Simulation summary

Within r²SCAN ΔSCF on r²SCAN+rVV10 geometries, a surface Ru atom (bonded to 8 Al and 6 Ru; 2.1 Å below the surface's top heavy atom; one of 8 alike) of bare RuAl(110) (remark: its lab check passed, but had no case like this) is found to have a Ru 3d5/2 binding energy shift relative to the substrate peak of 0.14 eV, a Ru 3d5/2 CLS in the initial-state approximation, relative to the substrate peak of 0.08 eV and a final-state component of the Ru 3d5/2 CLS (referenced to the substrate line) of 0.06 eV.
Within r²SCAN on HSE06 geometries, substitutional phosphorus on the nitrogen site in wurtzite GaN (space group P6$_{3}$mc) (charge +1, spin 1/2, about C1 symmetry, nucleus: P with 4 Ga at 2.23 to 2.29 Å, part of the defect and with the most spin) is found to have a net unpaired spin inside the atomic Voronoi polyhedron of 0.239 electrons.